r2SCAN on HSE06 geometries predicts that a defect pair of P substituting for Si and the H interstitial in alpha-quartz silicon(IV) oxide (charge +1, spin 1/2, about C1 symmetry, nucleus: O with 1 P at 1.55 Å and 1 Si at 1.69 Å, 1.55 Å from the atom with the most spin) (remark: this charge is never the stable one; in a test radical the isotropic part was over 25% off the all-electron value) has a ¹⁷O isotropic hyperfine coupling constant of -26.7 MHz and a ¹⁷O dipolar hyperfine coupling T (A∥ = a_iso + 2T) of -20.4 MHz.